| Crystal | Space group | Case | Theory | Remark | Result |
|---|---|---|---|---|---|
| rhombohedral AlF₃ | - | Cl_{F}, using elemental reference phases for the atomic chemical potentials | rev-vdW-DF2 with HSE06 band edges | not checked against measurements | midgap formation energy 3.78 eV; lowest-formation-energy charge state at midgap 0.00 e |
| gas-phase dissociative ionization e⁻ + ScCl2(OMe) → ScCl(OMe) + Cl⁺ + 2 e⁻ | - | - | B2GP-PLYP-D3(BJ)//ωB97X-D3(BJ) | not checked against measurements | thermodynamic threshold energy at 0 K 18.15 eV |
| diamond(100)-(2×1), with one H on each dimer atom | - | band of the C-H stretch of CH bonded to three C (mixed with the motion of the slab's own bonds; 16 modes per cell), 1.0 nm² cell | DFT-PBEsol | - | average bond length for the stretching mode 1.106 Å |
| amorphous phase of In-Ga-Zn-O with 1:1:4 cation stoichiometry | - | Zn atom (bonded to 4 O; 3.73 Å from the defect) at an O vacancy holding one H (charge -1; as H on metal; the missing O was bonded to 4 Zn; nearest metals Zn at 1.5 Å, Zn at 1.7 Å, In at 2.1 Å, Zn at 2.7 Å and Zn at 3.3 Å) | DFT (r2SCAN) | such values missed their lab check; a learned potential made the glass; it may ionize in a larger cell; metals trap two of the electrons, and in HSE06 such forms are almost never as stable as charge +1 | zinc-67 quadrupolar coupling C_Q -20.7 MHz; EFG tensor asymmetry 0.49 |
| non-crystalline RuO₂ skin on Ru(0001) carrying 3.8 OH groups per nm² (native oxide of ruthenium, modelled) | - | reaction Ru(tmm)(CO)3 → Ru(tmm)(CO)2* + CO (Ru(tmm)(CO)3 = tricarbonyl(trimethylenemethane)ruthenium) at a full inhibitor layer of bis(dimethylamino)dimethylsilane (bound by SiMe2(NMe2)2 + H* → SiC4H12N* + C2H7N; 1.9 per nm²), less one molecule per cell,, 1.57 nm² periodic slab model | rev-vdW-DF2//r2SCAN+rVV10 | not checked against measurements; an unconfirmed saddle; its electronic state is in doubt; one patch of a glass that a learned potential made | saddle-point energy relative to the isolated reactants 0.88 eV; reaction barrier from the adsorbed state 1.56 eV; transition-state energy difference between the inhibited and uninhibited surfaces (inhibited − uninhibited, each at its best site) 0.29 eV |
| lithium calcium silicide LiCa₂Si₃ | Pnnm, orthorhombic | relaxed using the r2SCAN functional, c the shortest axis and b the longest | r2SCAN + Boltzmann transport with a constant relaxation time | this method missed its lab check on Hall coefficients for a constant mean free path; so anisotropic that a polycrystal's value can lie far from the mean; numerically unsure, as it hardly conducts in one direction | ordinary low-field Hall coefficient R_H for B ∥ a at 295 K (negative for electrons) 5.70 ×10⁻¹⁰ m³/C; ordinary R_H at 295 K (H ∥ b, low-field limit, negative if electron-like) 11.7 ×10⁻¹⁰ m³/C; ordinary Hall coefficient R_0 in the low-field limit (T = 295 K, H ∥ c, negative for electrons) 14.8 ×10⁻¹⁰ m³/C; direction-averaged initial slope dρ_H/dB of the ordinary Hall resistivity at 295 K (negative if electron-like) 10.7 ×10⁻¹⁰ m³/C |
| intermetallic Y₃Ag₃Ga₈ | Immm, orthorhombic | r2SCAN-relaxed structure, a < b < c | hybrid DFT (HSE06) | - | ρ₀λ product along a (constant mean free path approximation) 28.6 ×10⁻¹⁶ Ω m²; ρλ along the b axis at constant λ 50.5 ×10⁻¹⁶ Ω m²; c-axis ρ₀λ figure of merit in the constant-mean-free-path approximation 30.5 ×10⁻¹⁶ Ω m²; constant-mean-free-path ρλ (harmonic mean over the three principal axes) 34.3 ×10⁻¹⁶ Ω m² |
| MoO₂Br₂(a) → MoO₂Br(a) + Br(a) on the Mo(110) surface with a preadsorbed bromine density of 5.3 atoms/nm² | - | periodic surface cell of 1.12 square nanometres | harmonic transition-state theory on RPBE//rev-vdW-DF2 | the layer rearranges into a higher form than its reference, and a lower one may exist; the barrier may be too high, as the path starts above the reactants' lowest state; may be too fast, as any rise to the separated fragments isn't counted | log₁₀ of the forward rate constant k_f (s⁻¹) at 200 °C 9.9; log₁₀ of the forward rate constant k_f (s⁻¹) at 300 °C 10.4; log₁₀ of the forward rate constant k_f (s⁻¹) at 400 °C 10.7 |
| isolated In atom dissolved in bond-switching-generated amorphous SiO₂ of standard density | - | defect charge +1, E_F at mid-gap, mean over cells (lowest-energy site in each) | r2SCAN+rVV10 on r2SCAN geometries | not checked against measurements; the glass is a bond-switching model | heat of solution relative to bulk In 0.26 eV; dissolution energy with respect to a free In atom -2.38 eV |
| amorphous In-Ga-Zn oxide (In:Ga:Zn = 4:1:1) | - | In atom (bonded to 4 O at 2.02 to 2.12 Å), defect-free, quenched sample 1 | HSE06 on r2SCAN geometries | such values missed their lab check, which had only other elements; a learned potential made the glass | ¹¹⁵In NQCC (C_Q) 218 MHz |
| SiGe (F-43m) with a substitutional gallium concentration of 1.5×10²¹ cm⁻³ (6.25% of the silicon sublattice) | - | non-SOC calculation, ordered alloy host at its undoped r2SCAN lattice constants, periodic neutral impurity array | DFT (r2SCAN) | the same calculation in HSE06 missed its lab check | optical m* for p-type carriers 0.344 m_0; bare plasma energy 2.42 eV |
| Cu | Fm3̄m, cubic | Cu vacancy at the 60° 1/2⟨110⟩ dislocation, Burgers vector b = 1/2⟨110⟩, ξ = ⟨110⟩, glide on (111), linear defect density of 1 per 7.6 Å | DFT-PBEsol | the same calculation in r2SCAN missed its lab check | binding energy to the dislocation (positive = attractive) 0.34 eV |